| Crystal | Space group | Case | Method | Remark | Result | expt. |
|---|---|---|---|---|---|---|
| Ga4TeSe2S | P3m1 | P3m1 order with 0% unlike pairs | PBE+D4 | doubtful: it includes the strain energy of another functional's geometry | formation energy -0.5 eV/atom | - |
| InSe | - | two-dimensional structure, +1% biaxial strain in its plane | HSE06@PBE | - | ionization energy 5.8 eV | - |
| Al2B2N3Sb | Amm2 | - | PBE | - | lattice constant a 2.917 Å; lattice constant b 7.771 Å; lattice constant c 10.34 Å; density 3.393 g/cm³; mean distance to the nearest neighbour 1.671 Å | - |
| InS | - | sheet | rev-vdW-DF2 | - | ionization energy 6.7 eV | - |
| ReMoO6 | P4/nmm | - | SevenNet-l3i5 (machine-learned potential) | - | elastic Debye temperature 493.8 K | - |
| Cs2Au2I3Cl3 | Fmm2 | - | PBEsol | doubtful: it includes the strain energy of another functional's geometry | formation energy -1.0 eV/atom | - |
| LiSr2InSb2 | Pmn21 | +1.5% shear strain between [010] and [001] | PBE | - | density of states within about 0.4 eV of the Fermi level 0.306 states/eV per atom; energy relative to the unstrained cell 0.301 meV/atom; shear stress 0.208 GPa | - |
| Cd6S3SeTe2 | P3m1 | - | Stillinger-Weber (force field) | - | elastic constant C44 27.18 GPa | - |
| β1-V2H | - | -3% biaxial strain in the (001) plane | AM05 | - | calculated band gap 0.0 eV | unstrained VH0.5 (alloy): band gap = 0 eV (a metal, no gap) |
| Mg2Zn2SeTe3 | Pm | +1% biaxial strain in the (001) plane | B3LYP | - | calculated smallest direct gap 2.112 eV | - |
| Ni6SbTe2 | I4mm | - | LDA | - | density of states within about 0.2 eV of the Fermi level 0.686 states/eV per atom | - |
| CrF2 | P21/c | +2.25% uniaxial strain along [100], other dimensions held | r2SCAN | doubtful | hole mass (harmonic mean over directions) 5.410 m_e | - |